Computed values

- Zn₂SnO₄ (P₄₁₂₂) with substitutional Ti_Zn on 3.12% of Zn sites, 7.7×10²⁰ /cm³, periodic supercell, dopant charge state q = 0, site next to 6 O, undoped r2SCAN cell parameters, SOC not included: LAK on r²SCAN geometries (remark: not checked against measurements) mean energy of the lowest Ti d resonance in the minority spin channel of the conduction band relative to the VBM 4.66 eV, bottom of the lowest minority-spin Ti d level in the conduction band, above the valence band edge 4.43 eV, upper edge of the lowest minority-spin Ti d band in the conduction band, above the VBM 5.00 eV, percent occupancy of the lowest minority-spin Ti d resonant level in the conduction band 0.0 %, Ti weight of the lowest minority-spin Ti d level in the conduction band 64 %